r2SCAN+rVV10 shifted to the HSE06 gap gives C15H14N2 (Fdd2) an Abbe coefficient of 5.6.